Simulation summary

Crystal	Symmetry	Functional	ΔE_f [eV/atom]
CaAgBiS3	P21/m	DFT-r2SCAN	-0.94